Calculated properties

Sn2Pb2SSe2Te [Pmm2] by TASK -> electron effective mass 0.17 electron masses